Computed values

Compound; Space group; System; Functional; Remark; Result; experimental value
PH4Br; P4/nmm; neutral hydrogen self-interstitial (H_i), cell size N_atoms = 48; r²SCAN+D3(BJ); -; "calculated width of the largest electronic gap close to E_F 2.091 eV; calculated energy separation between the highest filled and lowest empty states 2.091 eV"; -
(11-20) BeHgZn2S4 surface; R3m; 9.4 Å thick film; DFT (PBEsol); -; surface energy γ 0.31 J/m²; -
2H-YCuO2; -; copper-site tungsten (W_Cu), 1 out of 8; DFT (r2SCAN); -; substitution energy 3.61 eV; -
(101) Ba9Ga4 surface; I4/m; 10.4 Å thick film; BEEF-vdW; -; density of states within about 0.2 eV of the Fermi energy 1.039 states/eV per atom; -
Pd5Sn2; Ibam; -; DFT (r2SCAN); -; calculated band gap E_g 0.00 eV; -
BaAl2S4; -; (100) slab, approximately 8 Å thick, indexed in the ordered unit cell, with O on the outermost S sites; hybrid DFT (HSE06); -; calculated band gap E_g 4.24 eV; -
Ti4MoCu3; P4/mmm; -; SOGGA11; -; "density of states within about 0.4 eV of the Fermi energy 1.143 states/eV per atom; DOS spin polarization near E_F 3.30 %; maximum atom-resolved spin moment 0.491 μB"; -
brownmillerite Sr2In2O5; Ima2; Mn substituting for In (6-fold site), 1 in 8; DSH; -; "calculated width of the largest electronic gap close to E_F 4.226 eV; calculated energy separation between the highest filled and lowest empty states 4.226 eV; net spin magnetisation per cell 4 μB; maximum atom-resolved spin moment 3.643 μB"; -
Mo2STe3; C2/m; sheet, 4 layers; HLE17; -; IP 5.57 eV; -
MgYAg6; C2/m; Pb substituting for Ag (next to 8 Ag, 3 Mg and 1 Y), 8.33% Pb; DFT (PBEsol); -; density of states within about 0.4 eV of the Fermi energy 0.327 states/eV per atom; -
RbMnVCl6; P312; (11-20) surface, 12.6 Å film; DFT (r2SCAN); -; maximum atom-resolved spin moment 4.551 μB; -
EuLaI4; C2/c; europium-site strontium (Sr_Eu), 1 out of 4; hybrid DFT (HSE06); -; "DOS spin polarization near E_F 14.75 %; net spin magnetisation per cell 21.63 μB; maximum atom-resolved spin moment 6.995 μB"; -
LaRh2B2N; I4/mmm; -; DFT (r2SCAN); -; formation energy per atom -1.06 eV per atom; -
Co2Ni3Pt5Cu6; P1; -; PBEsol+DMFT; -; calculated band gap E_g 0.00 eV; -
Ba4BiTeO; Cmcm; neutral barium-site vacancy (V_Ba) (13-fold site), 28 atoms per supercell, pure elements as reference; DFT (PBEsol); doubtful: it relaxed to a cell whose proportions differ from the given one's by over 8%; ΔE_f 0.84 eV; -
(100) YNbSn surface; P4/nmm; 6.2 Å thick film; rev-vdW-DF2; doubtful; density of states within about 0.2 eV of the Fermi energy 1.235 states/eV per atom; -
(11-20) TiPdGe surface; P63mc; 6.3 Å thick film; DFT (r2SCAN); -; density of states within about 0.2 eV of the Fermi energy 0.866 states/eV per atom; -
(100) Ru2CuO6 surface; P42/mnm; 9.0 Å thick film; BEEF-vdW; -; workfunction 6.48 eV; -
Zr3C2Sn; P63/mmc; Sc substituting for Zr (3-fold site), 1 in 18; DFT (PBEsol); -; density of states within about 0.4 eV of the Fermi energy 0.250 states/eV per atom; -
Cu2CdSnS2Se2; C2; tin-site lead (Pb_Sn), 1 out of 4; MS1; doubtful: it includes the strain energy of another functional's geometry; substitution energy 0.68 eV; -
(11-20) ordered In0.25Ga0.75P0.25As0.75 surface; R3m; 10.1 Å thick film; DFT (PBEsol); -; IP 4.98 eV; -
NiS2; Pnnm; -; DFT (r2SCAN); -; "unit-cell edge length a 4.576 angstrom; lattice parameter b 5.583 angstrom; c 3.505 angstrom; density 4.555 g cm⁻³; mean nearest-neighbor separation 2.159 angstrom; shortest interatomic distance d_min 2.074 angstrom"; NiS2 (Pa-3): density = 4.45 g/cm³ (pycnometry)
Ta7Mo; P4/mmm; Hf substituting for Mo, 1 in 4; DFT (PBEsol); -; substitution energy 0.56 eV; -
BaPtSn3; I4mm; Sb substituting for Sn (8-fold site), 1 in 15; DFT (PBEsol); -; density of states within about 0.4 eV of the Fermi energy 0.338 states/eV per atom; -